DFT results

Task: estimate the MACE-MPA-0 (machine-learned potential) result for Zr8FeNiCo2 in P422 (1 + 1 superlattice).
Answer: heat of formation -0.25 eV per atom

Q: What does PBEsol give for MnPd4Ni3 intermetallic in I4/mmm?
A: The theoretical density is 10.55 g/cm3, the ⟨d_NN⟩ is 2.597 Å, the cell length a is 3.777 Å, the unit cell dimension c is 14.49 Å and the average bond length from Pd to its 12 closest atoms is 2.635 Å.

Q: What does rVV10 give for a sheet of VSe2H (two layers, turned 180°, Se over Se)?
A: The bilayer binding energy is 0.338 J/m².

In experiments on Nb2S3 (phase not stated), the density is 5.9 g/cm³ (pycnometry).
Q: What does r²SCAN give for Nb2S3 in P21/m?
A: The theoretical density is 5.146 g/cm3, the ⟨d_NN⟩ is 2.457 Å, the cell length a is 6.227 Å, the b-axis length is 3.374 Å, the unit cell dimension c is 8.879 Å and the cell angle beta (conventional cell) is 102.7 °.

Task: estimate the PET-OMAD-S (machine-learned potential) result for Cd2GeN4Si in I-4 (1 + 1 superlattice).
Answer: G_Hill 72.97 GPa, Young's modulus (Voigt–Reuss–Hill average) 191.1 GPa, largest normal-mode wavenumber at the simulation cell's Brillouin-zone center 821.9 1/cm, Hill-averaged Poisson ratio 0.309, polycrystalline longitudinal elastic wave velocity v_l 6.425 km s⁻¹ and transverse sound velocity v_t of the polycrystalline aggregate 3.374 km s⁻¹

Task: estimate the WC result for SSb3Te in P2/m (1 + 1 superlattice).
Answer: near-Fermi-level density of states (DOS, window half-width ≈ 0.4 eV) 0.445 states/eV per atom

Task: estimate the HSE06+BSE result for MgAl2S4 in I-4.
Answer: RI at 589 nm (incl. excitons) 2.319

Q: What does r²SCAN give for MoWB2O8 in P-4 (1 + 1 superlattice)?
A: The theoretical density is 4.084 g/cm3, the ⟨d_NN⟩ is 1.527 Å, the cell length a is 4.807 Å, the unit cell dimension c is 7.555 Å, the average bond length from W to its 4 closest atoms is 1.799 Å and the average bond length from Mo to its 4 closest atoms is 1.887 Å.